{"formula": "second transition state in the aqueous cleavage of the Si-C bond of SiF3-C6H5 (a cluster model of a low-k film, as made or after a plasma) by HF", "case": "3 further explicit waters, etchant at 1 mol/L, associative path; at this point: Si-C breaks and 2 H transfers", "xc": "B3LYP-D4/C-PCM", "internuclear distance of the scissile Si–C bond to the leaving group [Å]": 1.948, "imaginary frequency magnitude [cm-1]": 466}